First-principles data

Compound	Symmetry	System	Functional	Remark	Result
cubic Al1 Os1	Pm-3m	free-standing [100] NW (diameter 0.48 nm), 4-atom Al2Os2 repeat unit, axial transport at 300 K	PBEsol + non-self-consistent spin-orbit coupling on rescaled r2SCAN geometries	not checked against measurements	conductance in the ballistic limit 4.33 G₀; Sharvin conductance per unit area 1.87 ×10¹⁵ S/m²; ratio of ballistic conductance per cross-sectional area to that of the bulk 1.54; conductivity ratio σ/σ_bulk assuming equal, constant relaxation times 1.03
Ni	Fm-3m	free-standing 0.59 nm diameter [100] nanowire, 9 atoms per repeat, 300 K, current along the wire	RPBE on rescaled PBEsol geometries	not checked against measurements	ballistic conductance at -0.2 eV relative to the Fermi level 3.93 G₀; ballistic conductance at -0.1 eV relative to the Fermi level 3.50 G₀; ballistic conductance at +0.1 eV relative to the Fermi level 6.02 G₀; ballistic conductance at +0.2 eV relative to the Fermi level 5.56 G₀
PtAl2	Fm-3m	free-standing 1.46 nm diameter [110] nanowire, 41 atoms per repeat, as Al27Pt14, 300 K, current along the wire	RPBE on rescaled r2SCAN geometries	not checked against measurements	conductance in the ballistic limit 9.28 G₀; Sharvin conductance per unit area 0.417 ×10¹⁵ S/m²; ratio of ballistic conductance per cross-sectional area to that of the bulk 0.481; conductivity ratio σ/σ_bulk assuming equal, constant relaxation times 0.307
cubic Al1 Mo3	Pm-3n	free-standing [100] NW (diameter 0.56 nm), 8-atom Al2Mo6 repeat unit, axial transport at 300 K	RPBE on rescaled r2SCAN geometries	not checked against measurements	ballistic conductance at -0.2 eV relative to the Fermi level 4.89 G₀; ballistic conductance at -0.1 eV relative to the Fermi level 5.58 G₀; ballistic conductance at +0.1 eV relative to the Fermi level 4.44 G₀; ballistic conductance at +0.2 eV relative to the Fermi level 5.72 G₀
VSi2	P6222	free-standing 0.82 nm diameter [0001] nanowire, 27 atoms per repeat, as V9Si18, 300 K, current along the wire	RPBE on rescaled r2SCAN geometries	not checked against measurements	conductance in the ballistic limit 1.23 G₀; Sharvin conductance per unit area 0.174 ×10¹⁵ S/m²; ratio of ballistic conductance per cross-sectional area to that of the bulk 0.420; conductivity ratio σ/σ_bulk assuming equal, constant relaxation times 0.155; majority-spin fraction of the ballistic conductance 78 %
orthorhombic Ir1 Si1	Pnma	free-standing [001] NW (diameter 1.07 nm), 40-atom Ir20Si20 repeat unit, axial transport at 300 K	PBEsol + non-self-consistent spin-orbit coupling on rescaled r2SCAN geometries	not checked against measurements	conductance in the ballistic limit 2.95 G₀; Sharvin conductance per unit area 0.255 ×10¹⁵ S/m²; ratio of ballistic conductance per cross-sectional area to that of the bulk 0.815; conductivity ratio σ/σ_bulk assuming equal, constant relaxation times 0.470
Al3Ti	I4/mmm	free-standing 0.47 nm diameter [110] nanowire, D022 structure, 6 atoms per repeat, as Al4Ti2, 300 K, current along the wire	PBEsol on rescaled r2SCAN geometries	not checked against measurements; partly reconstructed from the ideal cut; another spin state competes	ballistic conductance at -0.2 eV relative to the Fermi level 1.11 G₀; ballistic conductance at -0.1 eV relative to the Fermi level 0.832 G₀; ballistic conductance at +0.1 eV relative to the Fermi level 1.21 G₀; ballistic conductance at +0.2 eV relative to the Fermi level 1.99 G₀
trigonal Al3 Cu2	P-3m1	free-standing [2-1-10] NW (diameter 0.47 nm), 5-atom Al3Cu2 repeat unit, axial transport at 300 K	PBEsol on rescaled r2SCAN geometries	not checked against measurements; run without spin, though it may be magnetic	conductance in the ballistic limit 2.84 G₀; Sharvin conductance per unit area 1.24 ×10¹⁵ S/m²; ratio of ballistic conductance per cross-sectional area to that of the bulk 2.14; conductivity ratio σ/σ_bulk assuming equal, constant relaxation times 1.54